compound	system	theory	remark	result
H at an interstitial site in amorphous In-Sn-Zn oxide (In:Sn:Zn = 4:1:1 at. ratio)	150-atom sample no. 4	DD-PBE0	a learned potential made the glass; not checked against measurements	(+1/-1) transition level below the conduction band minimum (most stable site for each charge state, hydride only for charge -1) -1.07 eV; energy separation E$_C$ − E$_T$ for the +1/-1 transition between the lowest-energy sites of the two charge states -0.69 eV
interstitial H in amorphous In2O3 (in cells of 150 atoms)	150-atom sample no. 3	hybrid DFT (HSE06)	a learned potential made the glass; not checked against measurements; the RPA puts such levels lower in energy	(+1/-1) transition level below the conduction band minimum (most stable site for each charge state, hydride only for charge -1) -1.58 eV
alpha-Al$_2$O$_3$	Si$_\text{i}$	DD-RSH-CAM	a lower state may be missing; the host's gap may be too wide; this method missed its lab check	charge-state transition level (2-/4-) under the CBM 1.49 eV
O interstitial in amorphous Ga-Zn-O (Ga:Zn = 1:1)	at a site where it rests at charge 0 as a peroxide ion, with O bonded to Ga at 1.93 Å, Zn at 2.02 Å, and O bonded to Zn at 1.96 Å, Zn at 1.96 Å	hybrid DFT (HSE06)	a learned potential made the glass; not checked against measurements, and a related check on crystals missed; a single hole may be bound too weakly; one site in one model; may include the glass's own relaxation	charge-state transition level (0/1-) under the CBM 1.23 eV; charge-state transition level (1-/2-) under the CBM 1.62 eV; charge-state transition level (0/1-) referenced to the VBM 1.91 eV; charge-state transition level (1-/2-) referenced to the VBM 1.52 eV